Simulation summary

The (10-10) surface of Sr2PtIn6 (space group P-3m1) (11.2 Å film) was studied in HISS+SOC (remark: doubtful), where its density of states within about 0.2 eV of the Fermi level equals 0.336 states/eV per atom.
A sheet of Hf3ZrSeTe7 (space group Cm) (2 layers) was studied in r²SCAN+D3(BJ), where its density of states within about 0.2 eV of the Fermi level equals 0.132 states/eV per atom.
Within r²SCAN+SOC, the (010) surface of HfZr3N2 (space group Amm2) (11.4 Å film) is found to have a density of states within about 0.2 eV of the Fermi level of 0.603 states/eV per atom.
A (100)-oriented slab of Sc₅Se₄Si (roughly 9 Å in thickness, a {310} face of the cubic parent, outermost selenium substituted with tellurium) was studied in HSE06, where its density of states within about 0.2 eV of the Fermi level equals 0.371 states/eV per atom.
Within GGA-PBEsol, tetragonal IrMgPtTi (space group I4̄m2, #119) is found to have a density of states within about 0.2 eV of the Fermi level of 0.294 states/eV per atom, a mean Fermi velocity of 6.319 10⁵ m/s, a shear modulus (Hill average) of 92.56 GPa, a Young's modulus (Hill average) of 240.2 GPa, an elastic constant C11 of 283.7 GPa and an elastic constant C12 of 152.2 GPa.
Within r²SCAN+SOC, the (110) surface of MgPd2Cu (space group Fm-3m) (10.7 Å film) (remark: doubtful) is found to have a density of states within about 0.2 eV of the Fermi level of 0.253 states/eV per atom.
Within r²SCAN+rVV10, the (100) orthorhombic Co₂Sc₂Zn surface (space group Immm, #71) (5.9 Å slab) is found to have a density of states within about 0.2 eV of the Fermi level of 0.838 states/eV per atom.
A (110)-oriented slab of CoCuPt₂ (ca. 8 Å thick) was studied in vdW-DF2, where its density of states within about 0.2 eV of the Fermi level equals 1.107 states/eV per atom, its spin polarisation near the Fermi level equals -49.60 % and its largest spin moment on one atom equals 1.942 μB.
Within GGA-PBEsol, the (101) tetragonal BMg₂Pd₂Pt₄ surface (space group I4/mmm, #139) (4.6 Å slab) is found to have a density of states within about 0.2 eV of the Fermi level of 0.763 states/eV per atom.
Within HISS, the (100) orthorhombic CaSr₅Zn₆ surface (space group Cmmm, #65) (8.0 Å slab) is found to have a density of states within about 0.2 eV of the Fermi level of 0.707 states/eV per atom.
Within HSE06, hexagonal Al₂CuPtTi₂ (space group P6̄m2, #187) is found to have a density of states within about 0.2 eV of the Fermi level of 0.568 states/eV per atom.
Within GGA-PBEsol, the (110) orthorhombic LaNi₃Zn₂ surface (space group Cmcm, #63) (18.4 Å slab) is found to have a density of states within about 0.2 eV of the Fermi level of 0.659 states/eV per atom.